Computed values

- yttrium scandium copper oxide (YScCu2O4) in No. 164: r2SCAN mean electron mass 0.94 electron masses
- ScPoBr in No. 59, two-dimensional crystal, thickness of 2 layers: r2SCAN+D3(BJ) cleavage energy 0.25 J/m²
- Ti2Ir2In in P4/mbm, neutral In-on-Ti antisite, 30-atom cell: HSEsol density of states within about 0.4 eV of the Fermi level 0.458 states/eV per atom
- InAl4N2P3(11-20) surface in No. 160, 3.6 Å thick layer: LDA (remark: doubtful: it includes the strain energy of another functional's geometry) surface energy 0.65 J/m²
- Sr5Ag2Zn in Fmmm, K substituting for Sr (9-fold site), 1 in 20: r2SCAN density of states within about 0.4 eV of the Fermi level 0.717 states/eV per atom
- intermetallic MgZnGa(11-20) surface in No. 187, 6.5 Å thick layer: HSE06 (remark: doubtful: it includes the strain energy of another functional's geometry) surface energy 0.78 J/m²
- zirconium tin platinum sulfide (ZrSn2PtS8) in No. 12, bismuth-on-tin substitution, 1/4 substitution: PBEsol calculated gap between filled and empty levels 0.000 eV
- calcium oxide (CaO3) in No. 41: r2SCAN energy of formation -1.58 eV per atom
- AcOH(110) surface in No. 216, 6.2 Å thick layer: SCAN electron affinity 0.76 eV
- intermetallic NbIr5Ga4 in No. 123: PBEsol bulk modulus 254 GPa
- barium platinum phosphide (Ba4PtP), (001)-oriented film, slab thickness of about 10 Å, surface indexed in the ordered cell: HSE06 calculated band gap 0.00 eV
- intermetallic SrAu3(11-20) surface in No. 166, 9.3 Å thick layer: r2SCAN (remark: doubtful) work function 4.20 eV
- fluorite-type NiSi2, iridium-on-silicon substitution, 1/16 substitution: PBEsol+DMFT largest lasting moment of a d shell in the paramagnet 0.038 μB, largest instantaneous moment of a d shell 0.983 μB
- lead tin telluride (PbSn5Te6) in No. 12, (010)-oriented surface, 6.7 Å thick layer: LDA (remark: doubtful: it includes the strain energy of another functional's geometry) surface energy 0.58 J/m²
- A15 V3Ir, nickel-on-iridium substitution, 1/8 substitution: HSE06 substitution energy 2.19 eV
- intermetallic Ra2CdBi2 in No. 15, indium-on-cadmium substitution, 1/6 substitution: r2SCAN substitution energy 0.44 eV